cubic LiRhSiTi (F-43m, #216) / LDA / V/N 12.6 A^3/atom
tetragonal HfInZnZr (I4/mmm, #139), under 15 GPa pressure / PBEsol / V/N 17.3 A^3/atom
hexagonal AuGeLa (P-6m2, #187) / PBEsol+SOC / near-Fermi-level density of states (DOS, window half-width ≈ 0.2 eV) 0.706 states/eV per atom
tetragonal GaO<sub>2</sub>SY (P4mm, #99) / r2SCAN / ρ<sub>calc</sub> 4.783 g/cm³ / mean distance to the closest neighbouring atom 2.093 Å / a-axis lattice constant 3.729 Å / c 5.560 Å / mean Ga-site bond distance (CN = 4) 1.985 Å
A15 IrV<sub>3</sub> / HISS / near-Fermi-level density of states (DOS, window half-width ≈ 0.2 eV) 0.271 states/eV per atom
LiAgGa2S4 (I-42m), +1.2% biaxial strain in the (001) plane / SevenNet-l3i5 (machine-learned potential) (remark: without LO-TO splitting) / ω<sub>max</sub>(Γ) 381 cm-1
monoclinic MoS<sub>3</sub>Se<sub>3</sub>W<sub>2</sub> (Cm, #8) / rVV10 / direction-averaged hole mass m<sub>h</sub> (harmonic mean) 0.798 m₀
ZrMoSe3Te (P3m1), +1% biaxial strain in the (0001) plane, other dimensions held / HSE03 / near-Fermi-level density of states (DOS, window half-width ≈ 0.2 eV) 0.242 states/eV per atom
orthorhombic CrPt<sub>4</sub>V (Pmmm, #47) / HISS / net magnetization 0.90 μB/atom
VMo3 (Fm-3m) / r2SCAN / bulk modulus K 257 GPa
orthorhombic Ag<sub>2</sub>Mo<sub>2</sub>RhRu<sub>3</sub> (Amm2, #38), in the Mo<sub>2</sub>Ru<sub>3</sub>Ir<sub>2</sub>Rh lattice / r2SCAN / bulk resistivity at room temperature 23.0 uOhm cm
ilmenite-type NaNbO<sub>3</sub>, +1% biaxial strain parallel to (0001) / vdW-DF2 / strain energy per atom 1.976 meV per atom / average in-plane stress (σ<sub>xx</sub> + σ<sub>yy</sub>)/2 (tensile > 0) 2.487 GPa